Calculated properties

1. a regular Si-Si bond with added 2 F near the interface of SiO2 on Si0.75Ge0.25(001) strained to Si, 1.6 Å into the Si0.75Ge0.25 from interface 1: HSE (remark: one site in one model; its depth differs with its charge; not checked against measurements) binding energy (positive if bound) relative to 2 separate atoms of interstitial F 8.4 Å into the Si0.75Ge0.25 (Fermi level at the VBM of Si0.75Ge0.25) 3.17 eV, binding energy (positive if bound) relative to 2 separate atoms of interstitial F 8.4 Å into the Si0.75Ge0.25 (Fermi level at mid-gap of Si0.75Ge0.25) 4.08 eV, binding energy (positive if bound) relative to 2 separate atoms of interstitial F 8.4 Å into the Si0.75Ge0.25 (Fermi level at the CBM of Si0.75Ge0.25) 3.61 eV